Formula, Space group, Case, Theory, Remark, Result
Rh(Me-amd)(CO)2 adsorbed on Rh(111) precovered with 5.7 NH per nm², -, "1.57 nm² cell, Me-amd: N,N'-dimethylacetamidinate", r²SCAN+rVV10//rev-vdW-DF2, the same calculation in rev-vdW-DF2 missed its lab check on clean surfaces; a ligand is bound by another atom than usual; the slab's lower magnetic state isn't used, adsorption energy penalty vs. the clean surface (positive = weaker binding) 1.37 eV
Cl_Mo at the coincidence interface of tetragonal MoSi₂(110) with α-quartz SiO₂(0001) terminated by O, -, "one solute per 1.59 nm² of interface, lattice-matched at 9:7 surface cells with a 19° twist, mismatch strain of 4.4% and 4% taken up by SiO₂", RPBE, "not checked against measurements; an idealized interface, with no sites tried inside the SiO2; the partner has distorted; a lower, rearranged form isn't counted; the solute relaxes over 1 Å off that site", energy change on moving the solute from a substitutional site in bulk MoSi₂ to the most stable segregation site -6.82 eV
diniobium nitride, P3̄1m, Gaᵢ diffusion, PBEsol on r²SCAN geometries, not checked against measurements, "barrier to migration parallel to the (001) plane 1.64 eV; 3D migration barrier 3.19 eV; solution energy at the highest saddle point, relative to bulk Ga 6.11 eV; ΔE (true interstitial − most stable form, on a host atom's site) 0.38 eV; diffusion barrier between interstitial sites, excluding paths that rest on a host atom's site 1.26 eV"
amorphous Ga-Zn oxide (Ga:Zn = 5:1), -, "Ga atom (neighbours O at 1.83, 1.86 and 1.88 Å; H at 1.56 Å; nearest metal Ga at 3.19 Å; 1.56 Å from the defect) at an O vacancy holding one H (charge +1; as H on metal; the missing O was bonded to 3 Ga; nearest metals Ga at 1.7 Å, Ga at 2.3 Å, Ga at 2.5 Å, Ga at 2.9 Å and Ga at 3.3 Å)", r²SCAN, "not checked against measurements; a learned potential made the glass; without the cell's charged background, about 0.2 eV higher per unit of positive charge; with the core hole its sign may differ", "Ga 1s binding energy shift in the initial-state approximation, relative to the Ga mean in the pristine film -0.53 eV; change in the atom's initial-state Ga 1s binding energy on introducing the defect 0.06 eV"
pristine Pt(111), -, "C atom (in CH3; bonded to 3 H, and to Pt of the surface; one of 2 alike) of reacted GaMe3 (split into CH3Ga (on Pt) and 2 × CH3 (on Pt)), adsorption density 0.94 nm⁻²", PBEsol ΔSCF on r²SCAN+rVV10 geometries, "its lab check passed, but had no case like this; other products may be lower", "C 1s BE (vs. EF, one-point calibration to experiment) 283.03 eV"
amorphous Ga-Zn-O with Ga:Zn = 1:1, -, "O atom (bonded to 4 Zn; 3.75 Å from the defect) at an O vacancy (charge +2; the missing O was bonded to 1 Ga and 3 Zn; nearest metals Ga at 2.1 Å, Zn at 2.2 Å, Zn at 2.3 Å, Zn at 2.4 Å and Zn at 3.7 Å)", LAK on r²SCAN geometries, "such values missed their lab check; a learned potential made the glass; the sign means little, as η is near 1", NQCC C_Q for ¹⁷O 2.35 MHz
"HfO₂:Ti (Pca2₁, Ti on 6.25% of cation sites)", -, "(111) thin film, in-plane biaxial strain -2%, one Hf₃₀Ti₂O₆₄ quasirandom supercell, homogeneous ferroelectric switching along the Pbcm path in which O²⁻ penetrates the cation planes", HSE06 on r²SCAN+rVV10 geometries, -, calculated band-gap energy (at the transition state) 4.8 eV
short-circuited Mo(110)/wurtzite Al₀.₆₇Sc₀.₃₃N(0001)/Mo(110) capacitor, -, "8 cation planes thick, ordered alloy with zigzag chains of the rarer cation, bcc Mo strained to fit the film, single domain, with Ga in place of all the outermost cations at its top interface, at the top electrode", PBEsol on r²SCAN+rVV10 geometries, the same calculation in r2SCAN+rVV10 missed its lab check; an interface reacted; includes any change in the interface's bonding, change in electron Schottky barrier height on polarization reversal (P away from minus toward the electrode) -1.26 eV
amorphous phase of In-Ga-Zn-O with 3:1:1 cation stoichiometry, -, "O atom (bonded to 3 In and 1 Zn; 3.14 Å from the defect) at an O vacancy (charge +2; the missing O was bonded to 2 In and 1 Ga; nearest metals Ga at 1.8 Å, In at 2.0 Å, In at 2.5 Å, In at 3.4 Å and Zn at 3.5 Å)", HSE06 on r²SCAN geometries, "such values missed their lab check; a learned potential made the glass; includes a lasting rearrangement of the glass; the sign means little, as η is near 1", NQCC C_Q for ¹⁷O -2.85 MHz
amorphous phase of In-Ga-Zn-O with 10:1:1 cation stoichiometry, -, "In atom (bonded to 5 O; 3.94 Å from the defect) at an O vacancy holding one H (charge +1; as H on metal; the missing O was bonded to 3 In and 1 Zn; nearest metals In at 2.2 Å, In at 2.3 Å, Zn at 2.7 Å, In at 2.7 Å and Zn at 3.6 Å)", HSE06 on r²SCAN geometries, "such values missed their lab check, which had only other elements; a learned potential made the glass", ¹¹⁵In nuclear quadrupole coupling constant (C_Q) 189 MHz
"GaAs (110) surface, otherwise clean", -, "reaction PHC(CH3)3* → PH* + H* + CH2C(CH3)2(g) (β-hydride elimination; the group's β H atom goes to a surface As atom that is three or more bonds from its site) at two bonded surface atoms (Ga-PHC(CH3)3 and As-H), lateral cell area of 1.35 nm²", rev-vdW-DF2//r²SCAN+rVV10, not checked against measurements; a higher saddle may lie on the way, "activation barrier, largest rise from a minimum to a saddle 2.17 eV; Ea,rev (from an intermediate) 1.19 eV"
monoclinic hafnia, -, "N-Sc pair (N_O–Sc_Hf), charge -1, spin 1/2, on the O site with 4 Hf at a mean 2.20 Å, about C1 symmetry, nucleus: Sc with 6 O at 2.02 to 2.24 Å and 1 N at 2.53 Å, part of the defect, 2.53 Å from the atom with the most spin", HSE06, transition-metal guests' couplings missed their lab check; this charge is never the stable one, a_iso(⁴⁵Sc) 2.22 MHz; axial anisotropic part b of the scandium-45 hyperfine tensor (A∥ = a + 2b) 6.44 MHz
the reaction 5 TiI4(g) + 4 SiCl4(g) + 18 H2(g) → Ti5Si4(s) + 16 HCl(g) + 20 HI(g), -, -, RPBE//rev-vdW-DF2, "this method missed its lab check, putting depositions too far uphill", ΔEel for the reaction 25.92 eV; reaction free energy at 200 °C with each gas at 1 bar 18.72 eV; reaction free energy at 300 °C with each gas at 1 bar 17.32 eV; reaction free energy at 400 °C with each gas at 1 bar 15.95 eV
bixbyite indium(III) oxide, Ia3̄, "C substitutional on O (C_O), total spin moment of 1 μB in the +3 charge state and 0 μB in the +2 charge state", r²SCAN, it has rearranged away from the named sites; a lower state was found; one charge is never the lowest (negative U); from an extrapolated curve; such values missed their lab check, "Franck–Condon energy EFC in final charge state +2, from the ground-state geometry of initial charge state +3 0.86 eV; S (q = +2, from the q = +3 geometry) 43"
amorphous phase of In-Ga-Zn-O with 5:1:6 cation stoichiometry, -, "O atom (of a hydroxyl; neighbours Zn at 2.04 Å (which has 4 O), Zn at 2.22 Å (5 O), In at 2.52 Å (6 O); H at 0.970 Å; 0.97 Å from the defect) at interstitial H (charge +1; as a hydroxyl; nearest metals Zn at 2.4 Å, Ga at 2.6 Å, Zn at 2.6 Å, Zn at 2.7 Å and In at 2.8 Å), broadening of 1 eV, energy axis shifted so the ZnO peak matches experiment", r²SCAN with a full core hole, not checked against measurements; a learned potential made the glass, cross section at the 1st of 2 maxima in the O K-edge NEXAFS spectrum 1.42 Mb; O K-edge XAS peak cross-section (peak 2 of 2) 0.59 Mb
amorphous Ga-Zn-O with Ga:Zn = 1:5, -, "O atom (bonded to 4 Zn; to 5 Zn without the defect; 3.14 Å from the defect) at interstitial H (charge +1; as a hydroxyl; nearest metals Zn at 2.3 Å, Zn at 2.3 Å, Zn at 2.4 Å, Zn at 2.6 Å and Zn at 2.9 Å)", HSE06 on r²SCAN geometries, such values missed their lab check; a learned potential made the glass, NQCC C_Q for ¹⁷O -2.90 MHz
Si-O bond-breaking step in wet etching of low-k SiCOH (modeled by the Si(CH₃)F₂-OSiH₃ cluster) by aqueous OH⁻, -, "3 additional explicit H₂O, etchant at 1 mol L⁻¹, associative reaction path", B3LYP-D4/C-PCM, this method missed its lab check, Gibbs energy change at 25 °C on going from the structure at the foot of the ωB97M-V barrier to the one at its top 42.0 kJ mol⁻¹
"aqueous cleavage of the In-O bond of In(OH)2(H2O)-OGa(OH)2(H2O) (a cluster model of an oxide of In, Ga, Zn or Sn, such as IGZO or ITO) by oxalic acid", -, "3 additional explicit water molecules, 1 M etchant, pathway in which the metal first binds the incoming group", r²SCAN-D4/SMD//B3LYP-D4, "this method missed its lab check; includes the metal's uptake of water; the metal may hold too few waters; forms with a further bridge, which can be much lower, were left out", "Gibbs energy change ΔG for forming the prereaction complex from the separated reactants at 25 °C -79.9 kJ mol⁻¹; G_rel of the In–O bond-forming, H-transfer transition state TS1 (25 °C, zero at separated reactants) -26.9 kJ mol⁻¹; G_rel of the 1st intermediate (intact bond, new metal-bound group other than H2O, T = 25 °C, referenced to separated reactants) -106.0 kJ mol⁻¹; G(TS2) − ΣG(isolated reactants) for the In–O bond-forming step at 25 °C -68.0 kJ mol⁻¹; Gibbs energy ΔG of the In–O bond-breaking transition state TS3 at 25 °C referenced to infinitely separated reactants -70.5 kJ mol⁻¹"
gaseous ScEt3⁻, -, "doublet, rearranged, anion of: triethylscandium", ωB97X-D3(BJ), -, ZPE 5.112 eV
hydrogen-covered AlN(0001), -, "reaction H* + H* → H2(g) (recombinative desorption) at two neighbouring top atoms (Al-H and Al-H), three in four outer atoms covered by H, A = 1.00 nm²", transition-state theory on r²SCAN+rVV10, this method missed its lab check on barriers; a higher saddle may lie on the way; the products lie above the transition state, log_10 of the elementary rate constant k in s⁻¹ for passage over the barrier at T = 1100 °C 5.3; log_10 of the elementary rate constant k in s⁻¹ for passage over the barrier at T = 1350 °C 6.6; log_10 of the elementary rate constant k in s⁻¹ for passage over the barrier at T = 1600 °C 7.5
gaseous NbF4(NHMe), -, name: tetrafluoro(methylamido)niobium, G0W0@ωB97X-D3(BJ)//ωB97X-D3(BJ), not checked against measurements, "binding energy of occupied level 13, counted from the highest, with levels of like energy grouped 22.6 eV; binding energy of occupied level 14, counted from the highest, with levels of like energy grouped 27.9 eV; binding energy of occupied level 15, counted from the highest, with levels of like energy grouped 35.5 eV; binding energy of occupied level 16, counted from the highest, with levels of like energy grouped 36.4 eV"
missing As atom with added Cl near the Al₂O₃-on-As-terminated-In₀.₅Ga₀.₅As(001) interface, -, "1.1 Å into the In₀.₅Ga₀.₅As from its upper (001) interface with Al₂O₃, arsenic-terminated (interface 1)", HSE06, one site in one model; includes a wider rearrangement of the stack; its depth differs with its charge; not checked against measurements, "E_bind of Cl (isolated-atom reference, positive = stable against loss of the atom), same charge 0 with and without the atom 3.74 eV"
amorphous-phase TiO₂, -, "reaction Ti-O + CH3OH → Ti-OCH3 + H-O of one molecule with one Ti-O bond, one representative bond, d(Ti–O) = 1.95 Å, forming ∠Ti–O–Ti = 107° and 135°, attacked Ti bound to 6 O, leaving O to 3 Ti", r²SCAN+rVV10, not checked against measurements; a learned potential made the glass; other bonds change too; the search is unsure in glasses with a metal, energy of the pre-reaction complex relative to the gas-phase molecule and the bare glass 2.76 eV
amorphous Ga-Zn-O with Ga:Zn = 2:1, -, "O atom (bonded to 3 Ga; 2.61 Å from the defect) at an O vacancy (charge 0; the missing O was bonded to 2 Ga and 1 Zn; nearest metals Ga at 1.2 Å, Ga at 1.5 Å, Zn at 2.7 Å, Ga at 3.5 Å and Zn at 3.6 Å)", HSE06 on r²SCAN geometries, such values missed their lab check; a learned potential made the glass; includes a lasting rearrangement of the glass, NQCC C_Q for ¹⁷O 5.67 MHz
titanium mononitride, Fm3̄m, "ordered alloy formed by replacing 1 out of every 8 N atoms with C, neutral Ti8N7C cell of symmetry Fm-3m, in tension along [100], other stresses relaxed", r²SCAN, -, true stress at 15% tensile strain 31.6 GPa; true stress at 17.5% tensile strain 31.2 GPa; true stress at 20% tensile strain 30.2 GPa
tungsten mononitride, Pm3̄m, Bi substitutional on N (Bi_N), optB86b-vdW on r²SCAN geometries, not checked against measurements, solution energy of Bi relative to bulk Bi and N₂ 9.43 eV
Ir(C2H4)2Cp adsorbed on Ir(211), -, -, RPBE//rev-vdW-DF2, "the same calculation in rev-vdW-DF2 missed its lab check on binding energies; an adsorbate's ring lies on the surface, and has nearly left its metal; some starts fell apart, so it may be short-lived", "ΔG of adsorption at 200 °C and a pressure of 10 Pa, harmonic adsorbate model -1.02 eV; ΔG of adsorption at 300 °C and a pressure of 10 Pa, harmonic adsorbate model -0.72 eV; ΔG of adsorption at 400 °C and a pressure of 10 Pa, harmonic adsorbate model -0.42 eV"
F diffusion into the Al-terminated γ-TiAl(110) surface, -, "indices of the four-atom cell, the most weakly bound atom of an adsorbed layer of 4.4 F atoms/nm² (3 per cell), with the others left on the surface, from its most stable site up to 2.15 Å deep to that 2.15 to 5 Å deep", r²SCAN+rVV10 on rescaled rev-vdW-DF2 geometries, "not checked against measurements; the slab may have a lower magnetic state; not the effective barrier, as the route passes a lower minimum that would trap the atom", "energy of the saddle point relative to the starting site, without zero-point energy 0.71 eV"
silicon carbodiimide nitride, Aea2, "Al substitutional on C (Al_C), μ_Al = -3.26 eV and μ_C = 0 eV, referenced to the elements", r²SCAN with HSE06 band edges, the host itself is unstable; the chemical potentials are unsure; not converged with the cell's size; an unsure finite-size correction; not checked against measurements, ΔEf(q = -3) with the Fermi energy at the VBM 16.96 eV
amorphous In-Ga oxide (In:Ga = 1:1), -, "In atom (bonded to 6 O; 2.85 Å from the defect) at an O vacancy with one H 3.0 Å away (charge +1; as H on metal; the missing O was bonded to 2 In and 2 Ga; the metals nearest to the vacant site are In at 2.2 Å, Ga at 2.4 Å, Ga at 2.4 Å, In at 2.8 Å and Ga at 3.4 Å)", r²SCAN, "not checked against measurements; a learned potential made the glass; without the cell's charged background, about 0.2 eV higher per unit of positive charge; with the core hole its sign may differ", "In 1s binding energy shift in the initial-state approximation, relative to the In mean in the pristine film 0.19 eV; change in the atom's initial-state In 1s binding energy on introducing the defect -0.07 eV"
wurtzite gallium(III) nitride, P6₃mc, "Sc-N pair (Sc_Ga–Nᵢ), charge 0, spin 1/2, about C1 symmetry, nucleus: N with 1 N at 1.34 Å, 2 Ga at 1.92 to 1.95 Å and 1 Sc at 2.16 Å, part of the defect, 1.34 Å from the atom with the most spin", PBEsol on HSE06 geometries, -, isotropic hyperfine parameter A_iso of ¹⁴N 3.61 MHz; ¹⁴N anisotropic hyperfine constant b (A∥ = a + 2b) 12.1 MHz; ¹⁴N nuclear quadrupole coupling constant -3.62 MHz; spin density integrated over the atom's Voronoi cell 0.220 electrons
gaseous Me2NNH2, -, "name: 1,1-dimethylhydrazine", binary-encounter-Bethe (BEB) theory on G0W0 levels//ωB97X-D3(BJ), not checked against measurements, electron energy at which the ionization cross section peaks 76 eV